Computed values

AlInGaPSb2 [No. 4], v_Ga⁰, 24-atom supercell
functional: PBEsol
calculated electronic gap between occupied and empty levels: 0.000 eV

Pb3Sn2Se2Te3 [Imm2], (010) surface, 12.5 Å film
functional: WC
calculated band gap: 0.5 eV

AlInGa2P3As [No. 6]
functional: r²SCAN
volume per atom: 22 Å³ per atom

CdSnSi2O6 [No. 15]
functional: LDA
remark: doubtful: it includes the strain energy of another functional's geometry
E_form: -2.4 eV per atom

nitratine (NaNO3)
functional: PBEsol
cell length a: 5.113 Å
cell parameter along the c axis: 16.44 Å
ρ_calc: 2.275 g/cm^3
average nearest-neighbour interatomic distance: 1.488 Å
average distance d_avg from Na to the 6 nearest atoms: 2.395 Å
experiment: a = 5.07, c = 16.829 Å (soda niter (calcite type), 298 K, X-ray diffraction), density 2.257 g/cm³ (given as specific gravity)

Na4Li2MnBrCl7 [Pmm2], far pair
functional: SevenNet-l3i5 (machine-learned potential)
defect–defect interaction energy (negative if attractive): -0.012 eV

rock-salt InN, v_In⁰, supercell of 32 atoms, under indium-rich conditions
functional: PET-OMat-S (machine-learned potential)
formation energy: 3.2 eV

Ge5S2Te3 [No. 8], (010) face, 8.0 Å thick film
functional: PBE
E_vac − E_CBM: 3.9 eV

NaPd3O4 [No. 223], Na_Pd⁰, pure-element reservoirs, 32-atom supercell
functional: PBE
formation energy: -0.3 eV

phenacite-type Ge3N4, (0001) face, 4.6 Å thick film
functional: HSE06@PBE
calculated band gap: 1.4 eV

TiZrNbN3 [No. 42]
functional: revPBE
volume per atom: 11 Å³ per atom

KLaPdO3 [No. 12], (100) face, 13.0 Å thick film
functional: PBE
surface energy: 0.5 J/m²